First-principles data

Task: estimate the GGA-PBEsol result for hexagonal CdSe.
Answer: lowest optical phonon frequency at Γ (imaginary shown as negative) 32.70 1/cm

Q: What does DFT-LDA give for TiNbRu4Al2 (R-3m) (-1% biaxial strain in the (0001) plane)?
A: The calculated VBM–CBM gap is 0.00 eV.